Calculated properties

Within PBEsol on r2SCAN+rVV10 geometries, a shorted MIM capacitor with a wurtzite Al$_{0.67}$Sc$_{0.33}$N(0001) dielectric and W(110) electrodes (8 cation planes thick, ordered alloy with zigzag chains of the rarer cation, bcc W strained to fit the film, abrupt single-domain model, with 1/3 N removed for each outermost cation at its top interface, polarized toward the top interface) (remark: not checked against measurements; includes any change in the interface's reconstruction) is found to have an energy change from the stoichiometric interface (relative to N2 at 0 K, uncorrected) of 2.72 eV per N removed.